crystal; system; theory; remark; result
H-covered Si(001)-2×1, calculated in a cell of four dimers; reaction H* + H* → H2(g) (recombinative desorption) at neighbouring atoms of two dimers in one row (Si-H and Si-H), 1.18 nm² slab cell; RPBE//r2SCAN+rVV10; not checked against measurements; "reaction energy to the separated products 2.09 eV; surface reaction energy excluding product desorption 2.11 eV; product desorption energy -0.02 eV"
the reaction MoF2* → MoF* + F* on Mo(321); -; optB88-vdW//rev-vdW-DF2; this method puts whole depositions too far uphill; ΔE_rxn (species adsorbed separately) -0.65 eV
reaction Ru(EtCp)(dmpd)* + O* → Ru(CH3C(CH2)CHC(CH2)CH2)(EtCp)* + OH* on Ru(10-15); dmpd: 2,4-dimethylpentadienyl; optB88-vdW//rev-vdW-DF2; this method puts whole depositions too far uphill; ΔE_rxn (species adsorbed separately) -0.86 eV
Ir(C2H4)(acac)(ads) → Ir(C2H4)(ads) + acac(ads) on Ir(211); acac: acetylacetonate; rev-vdW-DF2; this method puts whole depositions too far uphill; ΔE_rxn (species adsorbed separately) -0.61 eV
the reaction BBB* → B2* + B* on Si-terminated CoSi2(111); -; optB88-vdW//rev-vdW-DF2; "not checked against measurements; a pose that displaces a surface atom is lower"; ΔE_rxn (species adsorbed separately) -0.12 eV
amorphous CaMgSi2O6 network; reaction Ca-O + H2O → Ca-OH + H-O of one molecule with one Ca-O bond, avg. over 3 typical bond sites; r2SCAN on r2SCAN+rVV10 geometries; "the same calculation in r2SCAN+rVV10 missed its lab check on reaction energies; a learned potential made the glass; the search is unsure in glasses with a metal; many such bonds gave no path; at some sites the attacked bond doesn't fully break"; E(product) − E(empty glass) − E(free molecule) 0.65 eV
Nb–ring bond cleavage on Si-terminated NbSi2(10-12) (Nb(cyclo[CCHCHCHCH])(CO)4* → Nb(CO)4* + cyclo[CCHCHCHCH]*); -; r2SCAN+rVV10//rev-vdW-DF2; "this method puts whole depositions too far uphill; the surface itself rearranges"; ΔE_rxn (species adsorbed separately) -0.92 eV
elementary step cyclo[C(CH2CH3)(O)CHCHCHCH]* + O* -> cyclo[C(CH2CH3)(O)CHCCHCH]* + OH* on the Rh(211) surface; -; RPBE//rev-vdW-DF2; not checked against measurements; ΔE_rxn (species adsorbed separately) 0.52 eV
bond cleavage in CH2N* yielding HCN* + H* on ε-TaN(10-11) terminated by N atoms; -; rev-vdW-DF2; not checked against measurements; ΔE_rxn (species adsorbed separately) -0.72 eV
reaction Cu(P(CH3)3)(acac)* → Cu(acac)* + P(CH3)3* on Al-terminated θ-CuAl2(001); acac: acetylacetonate; optB88-vdW//rev-vdW-DF2; "this method puts whole depositions too far uphill; a bond is so stretched that an adsorbate may be little more than its pieces; the surface itself rearranges"; ΔE_rxn (species adsorbed separately) 0.03 eV
bare W(110) slab; "reaction [C3H9O3Si]* + HfCp(NMe2)3 → NMe2* + [C3H9O3Si]Hf(C5H5)(NMe2)2* (HfCp(NMe2)3 = (cyclopentadienyl)tris(dimethylamido)hafnium) at a full inhibitor layer of trimethoxy(phenyl)silane (bound by SiPh(OMe)3 → SiC9H13O3* + ½ H2; 1.3 per nm²), lateral cell area: 1.48 nm²"; optB88-vdW//r2SCAN+rVV10; "not checked against measurements; a product has no bond to the surface, and might desorb; other bonds change too"; reaction energy with the products still adsorbed, referenced to the separated reactants -1.43 eV
the reaction MoCl5* → MoCl4* + Cl* on Si-terminated Mo5Si3(110); -; RPBE//rev-vdW-DF2; "this method puts whole depositions too far uphill; a bond is so stretched that an adsorbate may be little more than its pieces"; ΔE_rxn (species adsorbed separately) -1.17 eV
a-Si3N4 with 4.3 NH2/nm² and 4.3 NH/nm²; "reaction Mo(CO)6 → MoC6O6(NH2)* (in which the surface's Si-N bond parts, with what it took from the surface in brackets) at a full inhibitor layer of butanal (bound by butanal → C4H8O*; 0.9 per nm²), lateral cell area: 1.16 nm²"; optB88-vdW//r2SCAN+rVV10; "not checked against measurements; its edge-sharing tetrahedra may be unusually reactive; one patch of a glass that a learned potential made; the slab has a lower form"; reaction energy with the products still adsorbed, referenced to the separated reactants -0.57 eV
hydroxylated monoclinic HfO2(-111), with 2.3 terminal OH and 2.3 bridging OH per nm²; reaction O-H* + Hf(MeCp)2Me(OMe) → O-Hf(MeCp)2(OMe)* + CH4 (first ligand exchange), 1.31 nm² cell; HSE06-D3(BJ)//r2SCAN+rVV10; "not checked against measurements; other bonds change too"; "reaction energy with both reactants and products at infinite separation -2.84 eV; reaction energy ΔE, separated reactants → adsorbed products (before desorption) -3.23 eV; product desorption energy 0.38 eV"
loss of one Br atom from adsorbed Al(CH3)2BrCl to the surface, forming Al(CH3)2Cl* and Br*, on Al-terminated Al3Ta(110); -; optB88-vdW//rev-vdW-DF2; this method puts whole depositions too far uphill; ΔE_rxn (species adsorbed separately) -0.16 eV
the reaction Al(dmap)(CH3)2* → Al(dmap)(CH3)* + CH3* on Al/Ni-terminated NiAl(110); dmap: 1-dimethylamino-2-propoxide; r2SCAN+rVV10//rev-vdW-DF2; this method puts whole depositions too far uphill; ΔE_rxn (species adsorbed separately) -0.37 eV